Calculated properties

1. GeBiSbTe₄, 2D form: HSE06 (remark: doubtful) ionization potential 5.43 eV
2. WMoS3Se, sheet, +1.6% uniaxial strain in its plane, at right angles to a shortest lattice vector: PBE0@PBE (remark: doubtful) ionization potential 6.45 eV